Calculations on La3Cu3Bi4 [I-43d, No. 220] with r2SCAN+rVV10 yield a density of 9.52 g/cm³, an energy above competing phases of 5 meV/atom and a cohesive energy of 4.31 eV/atom.
Calculations on MgTiO2 [Cm, No. 8] with r2SCANh yield a formation energy of -2.76 eV per atom.
With DFT (PBE), we obtain for beta-silver telluride a density of 8.10 g/cm³, an energy above competing phases of -28 meV/atom, a cohesive energy of 2.55 eV/atom and a states at Fermi level of 0.041 per eV per atom. In experiments on it, the density is 8.4 g/cm³ (hessite, calculated from X-ray cell) and the cohesive energy is 2.82 eV per atom (heats of formation).
Calculations on clinocervantite (antimony tetroxide) with r2SCAN meta-GGA yield a formation energy of -1.49 eV per atom. In experiments on Sb2O4 (cervantite, Pna21), the formation enthalpy is -907.5 kJ/mol, or -1.568 eV/atom (298.15 K).
With r2SCAN+U, we obtain for FeGeO3(OH) [Pmn21, No. 31] a shear modulus of 115 GPa and a Young's modulus of 285 GPa.
Calculations on YBiPoSe2 [R3m, No. 160] with optB86b-vdW yield a net magnetic moment of 0.00 μB per atom.
Calculations on Ba2TiVS6 [P-3m1, No. 164] with r2SCAN meta-GGA yield a net magnetic moment of 0.00 μB per atom.
Calculations on Ca3Ge2P4 [P21/c, No. 14] with r2SCAN meta-GGA yield a bulk modulus of 58 GPa.